Crystal & Symmetry & Method & Remark & Result \\
\hline
cubic spinel ZnGa$_{2}$O$_{4}$ & - & r2SCAN & no self-trapped carrier was found & electron self-trapping energy 0.00 eV \\
Pb$_{2}$Ti$_{3}$O$_{8}$ & C2/m, #12 & r2SCAN+rVV10 & - & electron self-trapping energy 0.34 eV; depth of the self-trapped electron's level 0.98 eV \\
ilmenite-type CuVO$_{3}$ & R$\bar{3}$, #148 & r2SCAN & no self-trapped carrier was found & electron self-trapping energy 0.00 eV \\
ordered Ta$_{0.5}$Nb$_{0.5}$O$_{2}$ & I4$_{1}$/a, #88 & r2SCAN & no self-trapped carrier was found & electron self-trapping energy 0.00 eV \\
AgSbTeO6 & P-31c & r2SCAN & no self-trapped carrier was found & electron self-trapping energy 0.00 eV \\
LiNbO$_{2}$ & P6$_{3}$/mmc, #194 & r2SCAN & no self-trapped carrier was found & electron self-trapping energy 0.00 eV \\
SrNb$_{2}$O$_{6}$ & P2$_{1}$/c, #14 & r2SCAN & - & electron self-trapping energy 0.20 eV; depth of the self-trapped electron's level 0.65 eV; self-trapping energy of an electron on a metal or metalloid 0.20 eV \\
MgZrN$_{2}$ & I4$_{1}$/amd, #141 & r2SCAN & no self-trapped carrier was found & electron self-trapping energy 0.00 eV; self-trapping energy of an electron on a metal or metalloid 0.00 eV \\